Q: What does HISS give for interstitial O near the interface of SiO2 on Si0.75Ge0.25(001) strained to Si (1.9 Å into the amorphous SiO2 from interface 1, bonded to 1 Ge + 2 Si at charge +1, bonded to 2 Si at charge -2) (remark: one site in one model; one charge is only metastable; the same calculation in HSE06 missed its lab check)?
A: The Fermi level position above the Si0.75Ge0.25 VBM where the stable charge state changes between 0 and -1 is 2.55 eV.

Q: What does r2SCAN ΔSCF on r2SCAN+rVV10 geometries give for a Cl atom (in AlClHO; bonded to Al; accepting an H bond from O) of the adsorbed product of the step O-AlCl2* + H2O → O-AlCl(OH)* + HCl (earlier: AlCl3 monomer binds at O-H and loses Cl as HCl) on hydroxylated h-La2O3(0001) with 10.0 OH nm⁻² (θ = 0.83 nm⁻²) (remark: not checked against measurements; one of several forms of this termination; the surface is metastable, as it has a lower form; the product may have lower forms)?
A: The initial-state component of the Cl 2p3/2 binding energy shift with respect to Cl bound to Al in gaseous AlCl3 is -2.29 eV.

Q: What does r2SCAN+rVV10//rev-vdW-DF2 give for HCO(ads) on Rh(111) with an initial acetylacetonate coverage of 1.3 per nm² (1.57 nm² cell, acac: acetylacetonate) (remark: the same calculation in rev-vdW-DF2 missed its lab check on clean surfaces; the slab's lower magnetic state isn't used)?
A: The formation energy relative to CH4(g), H2O(g) and H2(g) is 1.26 eV.

Task: estimate the HISS result for a silicon vacancy (V_Si) in the vicinity of the Si(001)-Si4O5N2 interface (in Si, d = 3.3 Å from interface 2, site CN = 4 (Si), EF − EV(Si) = 0, referenced to Si) (remark: one site in one model; includes a wider rearrangement of the stack; the carrier is trapped on other atoms nearby; its rebonding leaves an atom further out short of a bond; not converged with the cell's size; a broken-symmetry spin state; not checked against measurements).
Answer: defect formation energy in charge state 0 3.15 eV

Task: estimate the r2SCAN with HSE06 band edges result for P on Al's site in Al8SbAs7 in F-43m (an ordered alloy, on the 16e site with 3 As + 1 Sb neighbours at a mean 2.49 Å).
Answer: charge-state transition level (2+/+) referenced to the VBM 0.64 eV, charge-state transition level (2+/+) under the CBM 1.01 eV, charge-state transition level (+/0) referenced to the VBM 1.06 eV and charge-state transition level (+/0) under the CBM 0.59 eV

Task: estimate the PBEsol result for the manganese impurity atom on the (0001) facet of Ru in P63/mmc, #194 ((01-19) vicinal, no reconstruction, average terrace width 10.5 Å, alternating A/B steps, first-layer Mn_Ru at the base of step B (close-packed, triangular microfacet), 1 Mn/8.1 Å of step).
Answer: z − z(unrelaxed step edge) -2.13 Å, in-plane offset Δx from the unrelaxed step edge in the step-down direction 0.78 Å and d_min(Mn-Ru) 2.51 Å

Task: estimate the collision-limit rate theory on CCSD(T)//ωB97X-D3(BJ) result for the gas-phase protolysis TiH2CpCl + H2 → TiH3Cp + HCl (remark: the same calculation in ωB97M-V missed its lab check on rates; no saddle was found, and the real rate may be far lower).
Answer: upper bound on log10 k_HPL at 100 °C (k in cm³/molecule/s) -37.3, upper bound on log10 k_HPL at 200 °C (k in cm³/molecule/s) -31.0, upper bound on log10 k_HPL at 300 °C (k in cm³/molecule/s) -26.9 and upper bound on log10 k_HPL at 400 °C (k in cm³/molecule/s) -24.0

Q: What does rev-vdW-DF2 give for the reaction TiCpCl3* + Si* → TiCpCl2* + SiCl* on Si/Ti-terminated Ti5Si3(0001) (remark: this method missed its lab check; the program warned about an electronic state)?
A: The ΔE‡ from the separately adsorbed reactants is 1.44 eV.